Calculated properties

## ordered K₀.₅Rb₀.₅Au [Fm3̄m], neutral Au monovacancy, 32-atom supercell
PBE0 results
remark: doubtful: the k-mesh, or the interpolation on it, may be too coarse
total spin moment per cell: 1 μ_B
largest atomic spin magnetic moment: 0.005 μ_B

## InS, P substituting for S in a sheet, 12.5% P doping
PBEsol results
total spin moment per cell: 0.994 μ_B
largest atomic spin magnetic moment: 0.173 μ_B

## Ga₃Al₄As₇ [Cm], neutral As monovacancy (site 7 of 7), 42-atom supercell
PBE results
remark: doubtful
total spin moment per cell: 0.333 μ_B
largest atomic spin magnetic moment: 0.025 μ_B

## 2H-SnS₂ [P3̄m1], P substituting for S, 5.56% P doping, -1.6% biaxial strain in the (0001) plane
PBE+D3(BJ) results
total spin moment per cell: 1 μ_B
largest atomic spin magnetic moment: 0.269 μ_B

## Ge₇Si₅ [P3m1], P substituting for Si (site 5 of 5), 5% P doping
LDA results
remark: doubtful: the moment doesn't fit the electron count, so bands are partly filled on this k-mesh
total spin moment per cell: 0.560 μ_B
largest atomic spin magnetic moment: 0.064 μ_B

## BaSrTi₂O₆ [Pm], Fe substituting for Ti, 1 out of 8
PBEsol+U results
total spin moment per cell: 4 μ_B
largest atomic spin magnetic moment: 3.578 μ_B

## MnZn₂Te₃ [Cm], I substituting for Te (next to 2 Mn and 2 Zn), 1 out of 18
PBE results
remark: doubtful
total spin moment per cell: 0.026 μ_B
largest atomic spin magnetic moment: 4.108 μ_B

## BiSbSeTe₂, P substituting for Te (site 2 of 4) in a sheet, 1 out of 8
PBE+D3(BJ) results
remark: doubtful
total spin moment per cell: 0.907 μ_B